Calculated properties

crystal, space group, functional, result
TaNb5As2P4, P1, r2SCAN, D_calc 7.727 g/cm^3; average distance from each atom to its closest neighbor 2.551 Å; unit-cell parameter a 4.776 Å; b 6.249 Å; lattice parameter c 7.547 Å; avg. distance from Nb to its 6 NNs 2.570 Å
Mo2Sn3Ge, Fmm2, r2SCAN, D_calc 8.694 g/cm^3; average distance from each atom to its closest neighbor 2.796 Å; unit-cell parameter a 5.367 Å; b 9.309 Å; lattice parameter c 9.491 Å; mean Ge-site bond distance (CN = 15) 3.231 Å
AgAuIn4, "P4/mmm, No. 123", PBEsol, D_calc 9.034 g/cm^3; average distance from each atom to its closest neighbor 2.836 Å; unit-cell parameter a 4.636 Å; lattice parameter c 6.535 Å; mean In-site bond distance (CN = 10) 3.099 Å
SiGe3S8, I-42m, r2SCAN+D3(BJ), D_calc 3.183 g/cm^3; average distance from each atom to its closest neighbor 2.196 Å; unit-cell parameter a 4.870 Å; lattice parameter c 22.10 Å; avg. distance from Ge to its 4 NNs 2.234 Å; avg. distance from Si to its 4 NNs 2.147 Å
Ag3GaO8P2, "C2/m, No. 12", r2SCAN, D_calc 5.860 g/cm^3; average distance from each atom to its closest neighbor 1.718 Å; unit-cell parameter a 8.454 Å; b 5.277 Å; lattice parameter c 7.444 Å; angle between the a and c axes of the conventional cell 95.50 degrees
BiF4K, "P4/mmm, No. 123", HSE06, D_calc 5.407 g/cm^3; average distance from each atom to its closest neighbor 2.439 Å; unit-cell parameter a 3.995 Å; lattice parameter c 6.236 Å; mean K-site bond distance (CN = 8) 2.695 Å
Cr2Fe, "Cmcm, No. 63", PBEsol, D_calc 8.066 g/cm^3; average distance from each atom to its closest neighbor 2.355 Å; unit-cell parameter a 2.829 Å; b 11.67 Å; lattice parameter c 3.986 Å; mean first-shell distance ⟨R⟩ for the Cr site 2.566 Å
Bi3Ga3Se2Te4, "P-1, No. 2", r2SCAN, D_calc 7.039 g/cm^3; average distance from each atom to its closest neighbor 2.993 Å; unit-cell parameter a 7.559 Å; b 7.571 Å; lattice parameter c 7.589 Å; avg. distance from Te to its 6 NNs 3.131 Å